r2SCAN+rVV10 gives melt-quenched amorphous zirconium aluminum titanium oxide (Al/(Zr+Al+Ti) = 0.12, Ti/(Zr+Al+Ti) = 0.11) (remark: a learned potential made the glass; this method failed its lab check; its conductivities tend to be low) an AF thermal conductivity at 600 K of 1.24 W/(m·K).
r2SCAN+rVV10 predicts that melt-quenched amorphous ZrTaNbOx (Zr:Ta:Nb = 61:33:6) (remark: a learned potential made the glass; this method failed its lab check; its conductivities tend to be low) has an AF thermal conductivity at 600 K of 1.04 W/(m·K).